Calculated properties

With a mean-field microkinetic model on r²SCAN+rVV10//rev-vdW-DF2 (worse than guessing on published processes), we obtain for thermal ALD of TiSi2 on Si-terminated C49-TiSi2(021) (axes a < c < b) from TiBr4, then SiH4 (doses: 10 Pa for 2 s then 100 Pa for 10 s, with 5 s purges) (remark: this model missed its lab check; some by-products' volatility is assumed; no growth of TiSi2; that may be false, as this functional puts deposition too far uphill; not yet steady) a net Si growth per cycle (100 °C) of 0.00 atoms/nm² and a net Ti growth per cycle (100 °C) of 0.00 atoms/nm².